Calculated properties

With AM05, we obtain for vacancy-ordered double perovskite rubidium hexachlorostannate(IV) (Fm-3m) (-1.5% uniaxial strain parallel to [110]) an electron effective mass of 0.55 m_e.

Calculations on monoclinic LiScAs2O7 (C2) (-1.2% uniaxial strain parallel to [100]) with PBE yield an electron effective mass of 0.58 m_e.

With GLLB-SC, we obtain for Li2GeTeO6 (R3) (-0.5% biaxial strain in the (11-20) plane) an electron effective mass of 0.55 m_e.

With revPBE, we obtain for orthorhombic barium indium niobate (Amm2) an electron effective mass of 2.44 m_e.